Computed values

r2SCAN predicts that an O atom (bonded to 1 In, 1 Ga and 2 Zn; 3.98 Å from the defect) at interstitial H (charge -1; as a hydroxyl; nearest metals Ga at 2.4 Å, Zn at 2.6 Å, In at 2.6 Å, Ga at 3.0 Å and Ga at 3.1 Å) in low-density a-InGaZnO4 (ρ = 4.75 g/cm³) (remark: such values missed their lab check; a learned potential made the glass; metals trap two of the electrons, and in HSE06 such forms are almost never as stable as charge +1; includes a lasting rearrangement of the glass; the sign means little, as η is near 1) has a ¹⁷O C_Q of 1.75 MHz and an EFG asymmetry parameter η of 0.95.